Within HSE06, a (001)-oriented Ti2Ni3 surface (Cmcm) (8.5 Å thick layer) is found to have a density of states within about 0.2 eV of the Fermi level of 0.494 states/eV per atom.